First-principles data

* SiClN(C(CH3)(NCH3))(CH3) adsorbed on Sc/Si-terminated ScSi(010) (axes c < a < b): rev-vdW-DF2 (remark: the program warned about an electronic state; some starts fell apart, so it may be short-lived) shortest bond from adsorbate N to surface Sc 1.99 Å, shortest bond from adsorbate C to surface Sc 2.38 Å, shortest bond from adsorbate Si to surface Si 2.42 Å, shortest bond from adsorbate Si to surface Sc 2.59 Å, shortest bond from adsorbate Cl to surface Sc 2.51 Å, longest C-N bond length within the adsorbate 1.50 Å